DFT results

S₁₀Ta₃V (space group Amm2, orthorhombic) by DFT (r2SCAN) => formation energy -0.71 eV/atom